DFT results

amorphous In-Ga-O with In:Ga = 1:5, Ga atom (bonded to 4 O at 1.82 to 1.91 Å), sample 4, generated by quenching, no defect introduced; LAK on r2SCAN geometries (remark: such values missed their lab check; a learned potential made the glass; the sign means little, as η is near 1); C_Q (e²qQ/h) of ⁷¹Ga 22.9 MHz